According to r2SCAN+rVV10, GaN in the flat-layer P6_3/mmc-type hexagonal structure (planarity imposed), with Zn on 4.17% and Sn on 4.17% of cation sites (unstressed, disorder represented by a single Ga44Zn2Sn2N48 quasirandom cell) has an ECN of N of 3.5 and an average bond length l_av of N of 1.943 Å.
According to r2SCAN+rVV10, GaN in the flat-layer P6_3/mmc-type hexagonal structure (planarity imposed), with Be on 25% and Zr on 25% of cation sites (unstressed, disorder represented by a single Ga24Be12Zr12N48 quasirandom cell) has an ECN of N of 3.2 and an average bond length l_av of N of 1.902 Å.
At the r2SCAN+rVV10 level, zb-AlN:Zn,Ge with Zn on 16.7% and Ge on 16.7% of cation sites (unstressed, disorder represented by a single Al32Zn8Ge8N48 quasirandom cell) shows an ECN of N of 3.9 and an average bond length l_av of N of 1.899 Å.
According to r2SCAN+rVV10, zb-AlN:Ga,Y with Ga on 8.33% and Y on 8.33% of cation sites (unstressed, disorder represented by a single Al40Ga4Y4N48 quasirandom cell) has an ECN of N of 3.8 and an average bond length l_av of N of 1.913 Å.
According to r2SCAN+rVV10, zb-GaN:Be,Hf with Be on 12.5% and Hf on 12.5% of cation sites (unstressed, disorder represented by a single Ga36Be6Hf6N48 quasirandom cell) has an ECN of N of 3.9 and an average bond length l_av of N of 1.939 Å.
According to r2SCAN+rVV10, layered hexagonal (held flat) AlN with Ca on 16.7% of the cation sites and Hf on 16.7% of the cation sites (clamped to the wurtzite phase's (0001) plane at +2% biaxial strain, one quasi-random Al32Ca8Hf8N48 cell) has an ECN of N of 3.6 and an average bond length l_av of N of 1.951 Å.
According to r2SCAN+rVV10, zinc blende AlN with Li on 4.17% of the cation sites and P on 4.17% of the cation sites (stress-free, one quasi-random Al44Li2P2N48 cell) has an ECN of N of 3.8 and an average bond length l_av of N of 1.871 Å.
At the r2SCAN+rVV10 level, layered hexagonal Al0.75Sc0.25N (layers constrained to be planar) co-doped with 2.08% Be on the cation sublattice and 2.08% O on the anion sublattice (unstressed, disorder represented by a single Al35Sc12BeN47O quasirandom cell) shows an ECN of N of 4.5, an average bond length l_av of N of 1.987 Å, an ECN of O of 4.0 and an average bond length l_av of O of 2.037 Å.